compound	symmetry	functional	heat of formation [eV atom⁻¹]
K3PdCl5	P4/mbm	r²SCAN+rVV10	-1.77
In$_2$PdHf$_6$	P$\bar{6}$2m	r2SCAN meta-GGA	-0.30
Rb2AuInBr6	P1	r²SCAN+rVV10	-1.22
NbYSi	I4/mmm	r2SCAN meta-GGA	-0.68
Pt$_5$Ta	C2/m	r2SCAN meta-GGA	-0.57
PuCu$_2$Rb$_3$Cl$_9$	C2/m	r²SCAN+rVV10	-1.85
GaSnGe2	I-42d	r2SCAN meta-GGA	0.09
InMg$_2$Y	F$\bar{4}$3m	r2SCAN meta-GGA	-0.28